Computed values

compound & symmetry & method & result \\
\hline
CsRb(SH)$_{2}$ & No. 87 & PBEsol, with HSE06's band energies & relative contribution of acoustic phonons to the resistivity for conduction electrons, to the nearest 5 per cent 0.00 %; electron transport relaxation time τ$_{e}$ 9 fs; best-axis electron mobility from a full-matrix-element calculation 45 cm² V⁻¹ s⁻¹; electron density-of-states effective mass (HSE06) 0.39 m0; μ$_{n}$ in the basal plane of a hexagonal, trigonal or tetragonal structure 39 cm² V⁻¹ s⁻¹; μ(m*$_{DOS}$/m$_{0}$)^(3/2) for electrons 10 cm² V⁻¹ s⁻¹ \\
Na$_{2}$CuP & No. 63 & PBEsol, with HSE06's band energies & relative contribution of acoustic phonons to the resistivity for conduction electrons, to the nearest 5 per cent 5 %; electron transport relaxation time τ$_{e}$ 27 fs; best-axis electron mobility from a full-matrix-element calculation 320 cm² V⁻¹ s⁻¹; magnitude of the thermoelectric power α for electron doping of 10¹⁸ cm⁻³ within that model 360 uV/K; electron density-of-states effective mass (HSE06) 0.43 m0; μ(m*$_{DOS}$/m$_{0}$)^(3/2) for electrons 44 cm² V⁻¹ s⁻¹ \\